Computed values

Within r²SCAN, BaSrSn [Pnma] is found to have a rms displacement along one axis at 298 K (Ba) of 0.139 Å, a rms displacement along one axis at 298 K (Sr) of 0.125 Å and a rms displacement along one axis at 298 K (Sn) of 0.121 Å. barium iodate [C2/c, no. 15] (at a temperature of 300 K) was studied in r²SCAN, where its lattice thermal conductivity equals 1.3 W/(m K), its isotopically pure lattice thermal conductivity equals 1.3 W/(m K), its lattice thermal conductivity in 100 nm grains equals 1.1 W/(m K), its lattice thermal diffusivity equals 0.73 mm²/s, its isochoric heat capacity equals 1.75 MJ/(m³ K) and its heat capacity weighted anharmonic linewidth percent of frequency equals 3.7. Within r²SCAN, scandium orthoniobate [I41/a, no. 88] is found to have a mean on site force constant (Sc) of 185 N/m, a mean on site force constant (Nb) of 568 N/m and a mean on site force constant (O) of 228 N/m. CoBaOS [Cmcm, no. 63] (at a temperature of 600 K) was studied in r²SCAN, where its lattice thermal conductivity equals 1.8 W/(m K), its isotopically pure lattice thermal conductivity equals 1.8 W/(m K), its lattice thermal conductivity in 100 nm grains equals 1.4 W/(m K), its lattice thermal diffusivity equals 0.84 mm²/s, its isochoric heat capacity equals 2.10 MJ/(m³ K) and its heat capacity weighted anharmonic linewidth percent of frequency equals 6.6. Within r²SCAN, Ga2TaSbO8 [Cmmm] is found to have an electronic permittivity of 4.42, an ionic permittivity of 19.1, a refractive index of 2.10, a birefringence of 0.224, a reflectance below the gap of 0.126 and an electronic polarisability of 16.5 Å³ per formula unit. Within HSE06 with spin–orbit coupling, holes in the valence band of Hf2ZnSrN4 [Cmcm, no. 63] is found to have a Seebeck coefficient at 300 K (doping 1e+18 per cm³) of 434 μV/K, a Seebeck coefficient at 300 K (doping 1e+19 per cm³) of 245 μV/K, a Seebeck coefficient at 300 K (doping 1e+20 per cm³) of 136 μV/K and a Seebeck coefficient at 300 K (doping 1e+21 per cm³) of 89 μV/K. ω-phase Al7Cu2Fe was studied in GGA-PBEsol, where its resistivity at 300 K equals 35.0 μΩ cm. Within PBEsol on HSE06 bands with spin–orbit coupling, n-type carriers in ordered AlSb0.75As0.25 [P-43m, no. 215] is found to have a drift mobility at 300 K of 2500 cm²/(V s), a weighted mobility at 300 K of 200 cm²/(V s), a diffusion coefficient at 300 K of 65 cm²/s, a momentum relaxation time at 300 K of 280 fs, an acoustic branches share of resistance to nearest 5 percent of 0.00 and a conductivity mass at 300 K of 0.20 m_e. ordered Ga0.2Al0.8P [Imm2, no. 44] (at a temperature of 600 K) was studied in r²SCAN, where its lattice thermal conductivity (a) equals 24 W/(m K), its lattice thermal conductivity (b) equals 15 W/(m K) and its lattice thermal conductivity (c) equals 18 W/(m K). Within r2SCAN+rVV10, ZnBi2F12 [P-1, no. 2] is found to have an isochoric specific heat at 298 K of 0.443 J/(g K). Within r²SCAN, AuAgBa4O6 [Cmcm, no. 63] is found to have a nearest neighbours (Au–O) of 2.00 Å, a nearest neighbours (Ag–O) of 2.12 Å and a nearest neighbours (Ba–O) of 2.58 Å. Within r2SCAN+rVV10 and r2SCAN, Nd2(C3H2O6)3·6H2O [R32, no. 155] is found to have a strongest Raman line of 3329 cm-1, a strongest Raman line percent of area of 10, a strongest Raman line efficiency of 34 ×10⁻⁹ per cm per sr, a total Raman efficiency of 330 ×10⁻⁹ per cm per sr and a mean electronic permittivity of 2.37. Within r²SCAN, barium pentatitanate [P21/c, no. 14] is found to have a highest polar longitudinal frequency of 866 cm-1. Within r2SCAN+U, TiCoTeO6 [P-31c, no. 163] (at a temperature of 600 K) is found to have a cubic forces at classical thermal displacements percent of harmonic of 18, a four phonon percent of heat carrying phonons scattering of 10 and a tunnelling percent of conductivity of 16. 2H-copper(I) gallium oxide was studied in r²SCAN, where its formation energy equals -1.51 eV/atom. CuHg2AlSe4 [I-4] was studied in r2SCAN+rVV10, where its rms displacement along one axis at 298 K (Cu) equals 0.143 Å, its rms displacement along one axis at 298 K (Hg) equals 0.171 Å, its rms displacement along one axis at 298 K (Al) equals 0.107 Å and its rms displacement along one axis at 298 K (Se) equals 0.119 Å.